Calculated properties

Calculations on orthorhombic Ca-Rh-Cu-Ga compound Ca2RhCuGa [#44] with OFR2 yield a ΔEf of -0.45 eV/atom.
Calculations on tetragonal In2AgSbTe2 [#119] with rVV10 yield a ΔEf of -0.16 eV/atom.
Calculations on cubic Ca-Mg-In compound CaMgIn2 [#225] with PBEsol yield a ΔEf of -0.35 eV/atom.
With r²SCAN, we obtain for MgGeAs2O8 [C2/m] a ΔEf of -1.73 eV/atom.
Calculations on monoclinic ordered ScOI0.25Br0.75 [#8] with r2SCAN+D3(BJ) yield a ΔEf of -3.10 eV/atom.
Calculations on rhombohedral Sc-Li-Ga compound ScLiGa2 [#166] with PBEsol yield a ΔEf of -0.44 eV/atom.
Calculations on tetragonal Ti-Nb-Ni compound Ti2NbNi [#123] with vdW-DF-cx yield a ΔEf of -0.19 eV/atom.
Calculations on Ga3Al2P2Sb3 [R3m] with LDA yield a ΔEf of -0.24 eV/atom.
Calculations on triclinic ordered BaHf0.5Zr0.5SiO5 [#2] with PBEsol yield a ΔEf of -3.20 eV/atom.
With r²SCAN, we obtain for tetragonal Mg2Ir2P (magnesium iridium phosphide) [#127] a ΔEf of -0.49 eV/atom.
With PBEsol, we obtain for orthorhombic TiSi3C4 [#38] a ΔEf of -0.13 eV/atom.
With r²SCAN, we obtain for monoclinic Hf4NbMoC6 (hafnium niobium molybdenum carbide) [#12] a ΔEf of -0.89 eV/atom.
With AM05, we obtain for tetragonal Zr-Co-Ni-Pd compound Zr8Co2NiPd [#89] a ΔEf of -0.34 eV/atom.
With PBEsol, we obtain for Ba3SrZn2As2Sb2 [Pm] a ΔEf of -0.88 eV/atom.
With SevenNet-l3i5 (machine-learned potential), we obtain for tetragonal Li-Ba-Bi compound LiBaBi [#129] a ΔEf of -0.86 eV/atom.
With HSE06, we obtain for cubic AgCoP (silver cobalt phosphide) [#216] a ΔEf of 0.06 eV/atom.
Calculations on tetragonal Mn-Pd-Ni compound Mn4Pd3Ni [#123] with PBEsol yield a ΔEf of -0.04 eV/atom.
With PBEsol, we obtain for AgSi [P21/m] a ΔEf of 0.23 eV/atom.
With OFR2, we obtain for Hf4Ta2Nb2Si3Ge [C2] (remark: doubtful: it includes the strain energy of another functional's geometry) a ΔEf of -0.66 eV/atom.
With PBEsol, we obtain for La6Cu2SiGeSe14 [P3] a ΔEf of -1.44 eV/atom.
Calculations on orthorhombic Ge5C [#44] with PBEsol yield a ΔEf of 0.30 eV/atom.
Calculations on tetragonal Ta-Zr-Rh compound Ta4ZrRh [#123] with PET-OMat-S (machine-learned potential) yield a ΔEf of -0.10 eV/atom.
With r2SCAN+rVV10, we obtain for orthorhombic Hf3SeS [#63] a ΔEf of -1.20 eV/atom.
Calculations on cubic K2SnH6 (potassium tin hydride) [#225] with mBEEF yield a ΔEf of -0.05 eV/atom.